Simulation summary

With r²SCAN+U, we obtain for In3TiCl2F4 [P4/mmm, tetragonal] a ρ of 4.19 g/cm^3 and a decomposition energy ΔE_d (compound minus competing phases) of 67 meV per atom.

With r²SCAN+U, we obtain for the bismuth nickel oxide BiNiO3 [R3c, rhombohedral] a ρ of 9.05 g/cm^3, a decomposition energy ΔE_d (compound minus competing phases) of 74 meV per atom and a density of states at the Fermi level of 0.16 per eV per atom.

With r²SCAN+D4, we obtain for Ge3TeSe2 [R3m, rhombohedral] a ρ of 5.45 g/cm^3 and a decomposition energy ΔE_d (compound minus competing phases) of 10 meV per atom.

With r2SCAN, we obtain for thortveitite-type Mg2P2O7 a ρ of 3.15 g/cm^3, a decomposition energy ΔE_d (compound minus competing phases) of -20 meV per atom and a cohesive energy of 5.50 eV atom⁻¹. Experimentally, Mg2P2O7 (monoclinic, P21/c) has a density of 3.058 g/cm³.